Q: What does r²SCAN+rVV10 give for Ag3Pt3Te8 [R-3m]?
A: The shortest Pt–Te bond length is 2.70 Å and the shortest Ag–Te bond length is 2.72 Å.

Task: estimate the r²SCAN+U result for orthorhombic Cr1 F6 Ra2 [Cmce].
Answer: average spin moment per Cr atom including induced moments 4 μB

Q: What does DFT-r2SCAN give for triclinic Cl3 F6 K2 [P-1]?
A: The electric field gradient V_zz at K is -1.48 ×10²¹ V/m², the potassium electric field gradient (EFG) asymmetry parameter is 0.35, the K quadrupolar coupling constant C_Q (absolute value) is 2.15 MHz and the max. NQR freq. (K) is 1.10 MHz.

Q: What does DFT-r2SCAN give for Sr2AuSi2 [C2/m]?
A: The real relative permittivity (n² − k²) at 633 nm is 7.8 and the imaginary relative permittivity (2nk) at 633 nm is 11.